DFT results

ScZr2Al (P4/mmm) / BEEF-vdW / calculated energy band gap: 0.00 eV
zinc-blende ZnS / GW (G₀W₀@PBE) / calculated energy band gap: 3.37 eV [experiment: band gap 3.66 eV (zincblende, 300 K, direct)]
MoTlOCl4 (C2), -1.5% biaxial strain in the (100) plane / vdW-DF-C09 / calculated energy band gap: 0.00 eV
Y3Sc2GaN6 (Cmmm) / B3PW91 / calculated energy band gap: 1.75 eV